Calculated properties

compound	symmetry	functional	remark	result
Sr2PdAu3Sb4	P-4m2, no. 115	r2SCAN+rVV10	-	average QTAIM atomic volume of Sr 20.2 Å3; average QTAIM atomic volume of Pd 22.2 Å3; average QTAIM atomic volume of Au 26.8 Å3; average QTAIM atomic volume of Sb 26.4 Å3
BaCu2HfSe4	I222, no. 23	r2SCAN+rVV10	-	ρ_calc 5.97 g cm⁻³
NaPb2PuCl8	P2/m, no. 10	r2SCAN+rVV10	-	Pu-projected spin moment magnitude from a calculation with spin-orbit coupling 4.54 Bohr magnetons; spin contribution to the total magnetic moment with SOC 4.85 μB per formula unit
BaLa2Co	P-3m1	r2SCAN	-	heat of formation 0.0 eV/atom
TbBS3	Pna2_1, no. 33	r2SCAN	-	electron effective mass me* along the a direction 1.9 m_0; electron m* (∥ b) 2.1 m_0; electron effective mass along c 2.9 m_0
KPdUSe3	Cmcm	r2SCAN+rVV10	-	electron effective mass mn* (density of states) 6.1 m_0; effective density of states in the conduction band at 300 K 3.8e+20 cm⁻³; energy difference from the first conduction band to the next with the same spin 0.00 eV; hole effective mass 2.8 m_0; density-of-states mass md* for holes 6.7 m_0; effective DOS Nv (T = 300 K) 4.4e+20 cm⁻³
IrCuGe4	I4/mcm, no. 140	r2SCAN	-	average QTAIM atomic volume of Ir 18.8 Å3; average QTAIM atomic volume of Cu 11.9 Å3; average QTAIM atomic volume of Ge 16.1 Å3
HfCoNiAl	F-43m	r2SCAN	-	real permittivity ε′ at 633 nm 9.4; ε2 at 633 nm 30
ThPaSbN2	I4mm, no. 107	r2SCAN shifted to the HSE06 gap + SOC	-	calculated onset energy in excess of the band gap Eg 0.09 eV; threshold energy for direct absorption of 10 per micrometer 0.87 eV; direct absorption coefficient at 589 nm 30 per μm; limiting efficiency of a 0.5-micrometre-thick solar cell based on the direct absorption spectrum 10.1 %
Nd2(CN2)S2	C2/m	r2SCAN	-	closest C–N contact distance 1.23 Å; closest Nd–N contact distance 2.62 Å; closest Nd–S contact distance 2.83 Å
C14H10BrNO2	Cc, no. 9	r2SCAN+rVV10	-	elastic tensor component C11 20.5 GPa; elastic tensor component C12 9.2 GPa; elastic tensor component C13 10.2 GPa; elastic tensor component C22 15.6 GPa; elastic tensor component C23 8.8 GPa; elastic tensor component C33 17.2 GPa
HoP5	P2_1/m, no. 11	r2SCAN	-	nearest-neighbour P–P distance 2.16 Å; closest Ho–P contact distance 2.92 Å
Ca2ZnSi2O7	P-42_1m, no. 113	r2SCAN	-	electron effective mass mn* (density of states) 0.48 m_0; effective density of states in the conduction band at 300 K 8.4e+18 cm⁻³; E_CB2 − E_CB1 1.59 eV; hole effective mass 3.7 m_0; density-of-states mass md* for holes 4.0 m_0; effective DOS Nv (T = 300 K) 2e+20 cm⁻³
La8Zn	I4/mmm, no. 139	r2SCAN	-	intensity reflection coefficient at 450 nm 75 %; intensity reflection coefficient at 550 nm 76 %; intensity reflection coefficient at 633 nm 75 %; intensity reflection coefficient at 650 nm 75 %
La12Y3Sc	P4/mmm, no. 123	r2SCAN	-	orbital-resolved DOS at EF for La 5d (eV⁻¹ per La atom) 0.73; orbital-resolved DOS at EF for La 4f (eV⁻¹ per La atom) 0.083; orbital-resolved DOS at EF for Y 4d (eV⁻¹ per Y atom) 0.75; orbital-resolved DOS at EF for Sc 3d (eV⁻¹ per Sc atom) 0.68
Cs2BaP4O12	I-4	r2SCAN	-	energy separation between the two highest valence bands 0.00 eV
Sc2MgPt9	P4/mmm, no. 123	r2SCAN	-	intensity reflection coefficient at 450 nm 69 %; intensity reflection coefficient at 550 nm 60 %; intensity reflection coefficient at 633 nm 54 %; intensity reflection coefficient at 650 nm 53 %
CdHfCl6	P-31c, no. 163	r2SCAN+rVV10 shifted to the HSE06 gap	-	threshold energy for direct absorption of 1 per micrometer 5.11 eV; calculated onset energy in excess of the band gap Eg 0.05 eV; threshold energy for direct absorption of 10 per micrometer 5.26 eV; direct absorption coefficient at 589 nm 0.00 per μm; limiting efficiency of a 0.5-micrometre-thick solar cell based on the direct absorption spectrum 0.0 %
FeRh5In4	P4/mmm, no. 123	r2SCAN	-	maximum spin moment within an atomic sphere 3.48 Bohr magnetons
LaCeAl2O6	R32, no. 155	r2SCAN+U	-	average QTAIM atomic volume of La 16.4 Å3; average QTAIM atomic volume of Ce 16.1 Å3; average QTAIM atomic volume of Al 3.1 Å3; average QTAIM atomic volume of O 11.6 Å3
Pt2AuGe4	C2/m, no. 12	r2SCAN	elastically unstable	elastic tensor component C44 -3.5 GPa; elastic tensor component C55 26.3 GPa; elastic tensor component C66 27.1 GPa; elastic tensor component C15 29.2 GPa; elastic tensor component C25 11.7 GPa; elastic tensor component C35 -4.5 GPa
Rb2Co3S4	Ibam, no. 72	r2SCAN shifted to the HSE06 gap	-	threshold energy for direct absorption of 1 per micrometer 2.82 eV; calculated onset energy in excess of the band gap Eg 0.21 eV; threshold energy for direct absorption of 10 per micrometer 2.82 eV; direct absorption coefficient at 589 nm 0.00 per μm; limiting efficiency of a 0.5-micrometre-thick solar cell based on the direct absorption spectrum 6.2 %
TiFeRuSn	F-43m, no. 216	r2SCAN	-	magnetic moment 0.0 Bohr magnetons per atom
CuGaTe4Cl4	P21/c	r2SCAN+rVV10	-	magnitude of the Ga quadrupole coupling constant 22.3 MHz; max. NQR freq. (Ga) 11.3 MHz